First-principles data

BEEF-vdW predicts that LaAg4Al2 (I4/mmm) has an E_form of -0.22 eV per atom.

HSE06 gives AgP2U (#139) (remark: doubtful: it includes the strain energy of another functional's geometry) an E_form of -0.68 eV per atom.

LDA predicts that IrSF (P3m1) has an E_form of -0.97 eV per atom.

r²SCAN predicts that FePt5 (P4/mmm) has an E_form of -0.15 eV per atom.

r²SCAN+rVV10 predicts that HgSnSeTe (R3m) has an E_form of -0.23 eV per atom.

r²SCAN predicts that AgCdS4Sb (#1) has an E_form of -0.24 eV per atom.

SevenNet-l3i5 (machine-learned potential) gives AlAu6 (#148) an E_form of -0.10 eV per atom.

MACE-MPA-0 (machine-learned potential) gives FeRe7 (#225) an E_form of 0.10 eV per atom.

PET-OMAD-S (machine-learned potential) gives CuSbN2 (I-42d) an E_form of 0.49 eV per atom.

LAK gives YInOTe2 (P4/nmm) (remark: doubtful: it includes the strain energy of another functional's geometry) an E_form of -1.73 eV per atom.

HSE06+D3(BJ) gives Pt2S4Te2Zr (#12) (remark: doubtful: it includes the strain energy of another functional's geometry) an E_form of -0.67 eV per atom.

SOGGA11 gives ordered Hg0.75Mg0.25S (#38) an E_form of -0.45 eV per atom.

r²SCAN+D3(BJ) gives O5Sc2Se (#39) an E_form of -2.72 eV per atom.

TM predicts that Cu2LaNaSb2 (#164) (remark: doubtful: it includes the strain energy of another functional's geometry) has an E_form of -0.53 eV per atom.

PBEsol predicts that CoPS (#198) has an E_form of -0.71 eV per atom.

WC predicts that ordered Zr0.375Ti0.625Si (#6) has an E_form of -0.88 eV per atom.